Computed values

With HSE06, we obtain for an O vacancy with added 2 F near the interface of SiO2 on Si0.75Ge0.25(001) strained to Si (1.8 Å into the amorphous SiO2 from interface 1) (remark: one site in one model; shallow levels aren't counted; its depth differs with its charge) a stable charge state q for E_F anywhere in the Si0.75Ge0.25 band gap of 0.00 e.